Calculated properties

Crystal	Symmetry	Case	Functional	Remark	Result
LiPt	P-6m2	r2SCAN-relaxed structure	PBEsol + Boltzmann transport with a constant relaxation time	the same calculation in r2SCAN missed its lab check on Hall coefficients for a constant mean free path; the mean Hall coefficient's sign depends on the scattering that is assumed; so anisotropic that a polycrystal's value can lie far from the mean	ordinary low-field Hall coefficient RH for B ∥ a at 295 K (negative for electrons) -0.560 ×10⁻¹⁰ m³/C; ordinary Hall resistivity per unit field ρH/B at 295 K for weak B along c (negative for electron-like conduction) 2.08 ×10⁻¹⁰ m³/C; orientationally averaged weak-field ordinary Hall coefficient at 295 K 0.320 ×10⁻¹⁰ m³/C
1T-RhTe2	P-3m1	-	PBEsol + Boltzmann transport with electron-phonon scattering	the same calculation in r2SCAN missed its lab check on Hall coefficients for a constant mean free path; without dispersion, so weakly bound layers or chains may lie too far apart; may not be converged	ordinary low-field Hall coefficient RH for B ∥ a at 295 K (negative for electrons) 0.241 ×10⁻¹⁰ m³/C; ordinary Hall resistivity per unit field ρH/B at 295 K for weak B along c (negative for electron-like conduction) 0.473 ×10⁻¹⁰ m³/C; orientationally averaged weak-field ordinary Hall coefficient at 295 K 0.318 ×10⁻¹⁰ m³/C; Hall mobility μH limited by electron-phonon scattering (T = 295 K, from orientationally averaged quantities) 1.2 cm²/Vs
NbOsTe4	Pmn21	relaxed using the r2SCAN functional, a the shortest axis and c the longest	r²SCAN+SOC + Boltzmann transport with a constant mean free path	the same calculation in r2SCAN missed its lab check; without dispersion, so weakly bound layers or chains may lie too far apart; so anisotropic that a polycrystal's value can lie far from the mean	ordinary low-field Hall coefficient RH for B ∥ a at 295 K (negative for electrons) 7.57 ×10⁻¹⁰ m³/C; initial slope dρ_H/dB of the ordinary Hall resistivity for B ∥ b at 295 K (negative if electron-like) 10.8 ×10⁻¹⁰ m³/C; ordinary Hall resistivity per unit field ρH/B at 295 K for weak B along c (negative for electron-like conduction) 12.6 ×10⁻¹⁰ m³/C; orientationally averaged weak-field ordinary Hall coefficient at 295 K 10.3 ×10⁻¹⁰ m³/C
CdPd3O4	Pm-3n	r2SCAN-relaxed structure	LAK + Boltzmann transport with a constant relaxation time	the same calculation in r2SCAN missed its lab check on Hall coefficients for a constant mean free path; it has a gap, or nearly one, in some functional, so may be no metal; the mean Hall coefficient's sign depends on the scattering that is assumed	low-field ordinary Hall constant at 295 K (positive if hole-like) 23.9 ×10⁻¹⁰ m³/C
ZrCuSn	Pnma	DFT-r2SCAN optimised structure, b0 < a0 < c0	r²SCAN + Boltzmann transport with a constant relaxation time	this method missed its lab check on Hall coefficients for a constant mean free path; so anisotropic that a polycrystal's value can lie far from the mean	ordinary low-field Hall coefficient RH for B ∥ a at 295 K (negative for electrons) 16.6 ×10⁻¹⁰ m³/C; initial slope dρ_H/dB of the ordinary Hall resistivity for B ∥ b at 295 K (negative if electron-like) 3.48 ×10⁻¹⁰ m³/C; ordinary Hall resistivity per unit field ρH/B at 295 K for weak B along c (negative for electron-like conduction) -1.04 ×10⁻¹⁰ m³/C; orientationally averaged weak-field ordinary Hall coefficient at 295 K 6.34 ×10⁻¹⁰ m³/C
rubidium hexabromoantimonate(IV)	Fm-3m	r2SCAN-relaxed structure	HSE06 + Boltzmann transport with a constant relaxation time	the same calculation in r2SCAN missed its lab check on Hall coefficients for a constant mean free path; without dispersion, so weakly bound layers or chains may lie too far apart	low-field ordinary Hall constant at 295 K (positive if hole-like) -9.99 ×10⁻¹⁰ m³/C
LaPdCd	P-62m	r2SCAN-relaxed structure	r²SCAN+SOC + Boltzmann transport with a constant mean free path	the same calculation in r2SCAN missed its lab check	ordinary low-field Hall coefficient RH for B ∥ a at 295 K (negative for electrons) -1.26 ×10⁻¹⁰ m³/C; ordinary Hall resistivity per unit field ρH/B at 295 K for weak B along c (negative for electron-like conduction) -0.002 ×10⁻¹⁰ m³/C; orientationally averaged weak-field ordinary Hall coefficient at 295 K -0.839 ×10⁻¹⁰ m³/C
zirconium silicon telluride	P4/nmm	r2SCAN-relaxed structure	LAK + Boltzmann transport with a constant mean free path	the same calculation in r2SCAN missed its lab check; without dispersion, so weakly bound layers or chains may lie too far apart; so anisotropic that a polycrystal's value can lie far from the mean	ordinary low-field Hall coefficient RH for B ∥ a at 295 K (negative for electrons) -13.8 ×10⁻¹⁰ m³/C; ordinary Hall resistivity per unit field ρH/B at 295 K for weak B along c (negative for electron-like conduction) 1.07 ×10⁻¹⁰ m³/C; orientationally averaged weak-field ordinary Hall coefficient at 295 K -8.82 ×10⁻¹⁰ m³/C
ZrNiP2	P4/nmm	r2SCAN-relaxed structure	LAK + Boltzmann transport with a constant relaxation time	the same calculation in r2SCAN missed its lab check on Hall coefficients for a constant mean free path; a component's sign depends on the scattering that is assumed; so anisotropic that a polycrystal's value can lie far from the mean	ordinary low-field Hall coefficient RH for B ∥ a at 295 K (negative for electrons) -3.62 ×10⁻¹⁰ m³/C; ordinary Hall resistivity per unit field ρH/B at 295 K for weak B along c (negative for electron-like conduction) -3.41 ×10⁻¹⁰ m³/C; orientationally averaged weak-field ordinary Hall coefficient at 295 K -3.55 ×10⁻¹⁰ m³/C
C16 Zr2Ni	I4/mcm	r2SCAN-relaxed structure	r²SCAN + Boltzmann transport with a constant relaxation time	this method missed its lab check on Hall coefficients for a constant mean free path; the mean Hall coefficient's sign depends on the scattering that is assumed	ordinary low-field Hall coefficient RH for B ∥ a at 295 K (negative for electrons) 1.42 ×10⁻¹⁰ m³/C; ordinary Hall resistivity per unit field ρH/B at 295 K for weak B along c (negative for electron-like conduction) -4.08 ×10⁻¹⁰ m³/C; orientationally averaged weak-field ordinary Hall coefficient at 295 K -0.412 ×10⁻¹⁰ m³/C
Ir3Si	I4/mcm	r2SCAN-relaxed structure	LAK + Boltzmann transport with a constant mean free path	the same calculation in r2SCAN missed its lab check; the mean Hall coefficient's sign depends on the scattering that is assumed	ordinary low-field Hall coefficient RH for B ∥ a at 295 K (negative for electrons) 1.74 ×10⁻¹⁰ m³/C; ordinary Hall resistivity per unit field ρH/B at 295 K for weak B along c (negative for electron-like conduction) 3.75 ×10⁻¹⁰ m³/C; orientationally averaged weak-field ordinary Hall coefficient at 295 K 2.41 ×10⁻¹⁰ m³/C
PtSn4	Ccce	r2SCAN structure, axes c < a < b	PBEsol + Boltzmann transport with a constant relaxation time	the same calculation in r2SCAN missed its lab check on Hall coefficients for a constant mean free path; a component's sign depends on the scattering that is assumed	ordinary low-field Hall coefficient RH for B ∥ a at 295 K (negative for electrons) 1.35 ×10⁻¹⁰ m³/C; initial slope dρ_H/dB of the ordinary Hall resistivity for B ∥ b at 295 K (negative if electron-like) 6.98 ×10⁻¹⁰ m³/C; ordinary Hall resistivity per unit field ρH/B at 295 K for weak B along c (negative for electron-like conduction) 7.27 ×10⁻¹⁰ m³/C; orientationally averaged weak-field ordinary Hall coefficient at 295 K 5.20 ×10⁻¹⁰ m³/C
BaGa2H2	P-3m1	r2SCAN-relaxed structure	PBEsol + Boltzmann transport with a constant mean free path	the same calculation in r2SCAN missed its lab check; the mean Hall coefficient's sign depends on the scattering that is assumed	ordinary low-field Hall coefficient RH for B ∥ a at 295 K (negative for electrons) -67.1 ×10⁻¹⁰ m³/C; ordinary Hall resistivity per unit field ρH/B at 295 K for weak B along c (negative for electron-like conduction) 40.8 ×10⁻¹⁰ m³/C; orientationally averaged weak-field ordinary Hall coefficient at 295 K -31.2 ×10⁻¹⁰ m³/C
Cr3Si-type trimolybdenum silicide	-	r2SCAN-relaxed structure	r²SCAN + Boltzmann transport with a constant relaxation time	this method missed its lab check on Hall coefficients for a constant mean free path; the mean Hall coefficient's sign depends on the scattering that is assumed	low-field ordinary Hall constant at 295 K (positive if hole-like) 0.163 ×10⁻¹⁰ m³/C
Lu2Pd2Pb	P4/mbm	r2SCAN-relaxed structure	r²SCAN+SOC + Boltzmann transport with a constant mean free path	the same calculation in r2SCAN missed its lab check	ordinary low-field Hall coefficient RH for B ∥ a at 295 K (negative for electrons) 1.37 ×10⁻¹⁰ m³/C; ordinary Hall resistivity per unit field ρH/B at 295 K for weak B along c (negative for electron-like conduction) 0.898 ×10⁻¹⁰ m³/C; orientationally averaged weak-field ordinary Hall coefficient at 295 K 1.22 ×10⁻¹⁰ m³/C
Heusler Ni2ScAl	-	r2SCAN-relaxed structure	PBEsol + Boltzmann transport with a constant relaxation time	the same calculation in r2SCAN missed its lab check on Hall coefficients for a constant mean free path	low-field ordinary Hall constant at 295 K (positive if hole-like) 0.821 ×10⁻¹⁰ m³/C
rock-salt indium monotelluride	-	r2SCAN-relaxed structure	LAK + Boltzmann transport with a constant mean free path	the same calculation in r2SCAN missed its lab check; without dispersion, so weakly bound layers or chains may lie too far apart	low-field ordinary Hall constant at 295 K (positive if hole-like) -3.69 ×10⁻¹⁰ m³/C
Hf2Ge	I4/mcm	r2SCAN-relaxed structure	HSE06 + Boltzmann transport with a constant relaxation time	the same calculation in r2SCAN missed its lab check on Hall coefficients for a constant mean free path; so anisotropic that a polycrystal's value can lie far from the mean	ordinary low-field Hall coefficient RH for B ∥ a at 295 K (negative for electrons) 2.81 ×10⁻¹⁰ m³/C; ordinary Hall resistivity per unit field ρH/B at 295 K for weak B along c (negative for electron-like conduction) 23.0 ×10⁻¹⁰ m³/C; orientationally averaged weak-field ordinary Hall coefficient at 295 K 9.56 ×10⁻¹⁰ m³/C
hexagonal close-packed strontium	-	r2SCAN-relaxed structure	HSE06 + Boltzmann transport with a constant relaxation time	the same calculation in r2SCAN missed its lab check on Hall coefficients for a constant mean free path	ordinary low-field Hall coefficient RH for B ∥ a at 295 K (negative for electrons) 1.18 ×10⁻¹⁰ m³/C; ordinary Hall resistivity per unit field ρH/B at 295 K for weak B along c (negative for electron-like conduction) 12.3 ×10⁻¹⁰ m³/C; orientationally averaged weak-field ordinary Hall coefficient at 295 K 4.89 ×10⁻¹⁰ m³/C
full-Heusler LiRhGa2	-	-	r²SCAN + Boltzmann transport with electron-phonon scattering	this method missed its lab check on Hall coefficients for a constant mean free path	low-field ordinary Hall constant at 295 K (positive if hole-like) 0.917 ×10⁻¹⁰ m³/C; Hall mobility limited by electron-phonon scattering at T = 295 K 5.5 cm²/Vs
Bi5Cu4S10	C2/m	r²SCAN geometry, b < c < a setting	r²SCAN + Boltzmann transport with a constant relaxation time	this method missed its lab check on Hall coefficients for a constant mean free path; a component's sign depends on the scattering that is assumed; so anisotropic that a polycrystal's value can lie far from the mean	orientationally averaged weak-field ordinary Hall coefficient at 295 K 2.96 ×10⁻¹⁰ m³/C
α-ThSi2-type lanthanum disilicide	-	r2SCAN-relaxed structure	HSE06 + Boltzmann transport with a constant relaxation time	the same calculation in r2SCAN missed its lab check on Hall coefficients for a constant mean free path	ordinary low-field Hall coefficient RH for B ∥ a at 295 K (negative for electrons) -2.04 ×10⁻¹⁰ m³/C; ordinary Hall resistivity per unit field ρH/B at 295 K for weak B along c (negative for electron-like conduction) 1.17 ×10⁻¹⁰ m³/C; orientationally averaged weak-field ordinary Hall coefficient at 295 K -0.973 ×10⁻¹⁰ m³/C
YAgSn	P63mc	r2SCAN-relaxed structure	PBEsol + Boltzmann transport with a constant relaxation time	the same calculation in r2SCAN missed its lab check on Hall coefficients for a constant mean free path; the mean Hall coefficient's sign depends on the scattering that is assumed; so anisotropic that a polycrystal's value can lie far from the mean	ordinary low-field Hall coefficient RH for B ∥ a at 295 K (negative for electrons) 25.3 ×10⁻¹⁰ m³/C; ordinary Hall resistivity per unit field ρH/B at 295 K for weak B along c (negative for electron-like conduction) 48.2 ×10⁻¹⁰ m³/C; orientationally averaged weak-field ordinary Hall coefficient at 295 K 32.9 ×10⁻¹⁰ m³/C
SrCu2Si2	I4/mmm	r2SCAN-relaxed structure	HSE06 + Boltzmann transport with a constant mean free path	the same calculation in r2SCAN missed its lab check	ordinary low-field Hall coefficient RH for B ∥ a at 295 K (negative for electrons) 0.514 ×10⁻¹⁰ m³/C; ordinary Hall resistivity per unit field ρH/B at 295 K for weak B along c (negative for electron-like conduction) -0.090 ×10⁻¹⁰ m³/C; orientationally averaged weak-field ordinary Hall coefficient at 295 K 0.313 ×10⁻¹⁰ m³/C